[r2SCAN+rVV10 with HSE06 band edges] BP(111)A [F4̄3m] on an Al₅C₃N(0001) [P6₃/mmc] substrate, fit 2: valence band offset (BP relative to Al₅C₃N) = 0.927 eV, conduction band offset (BP relative to Al₅C₃N) = 0.576 eV